DFT (r2SCAN) run on monoclinic RbScAl4CTeSe5 (10-1) (Cm) finished: E_surf = 0.60 J/m²